Ti(CH3)(NH3)Cp2 adsorbed on N/Ti-terminated TiN(100); RPBE//rev-vdW-DF2 (remark: the same calculation in rev-vdW-DF2 missed its lab check); formation energy ΔE$_f$ with respect to solid titanium and gaseous CH$_4$, NH$_3$ and H$_2$ 12.58 eV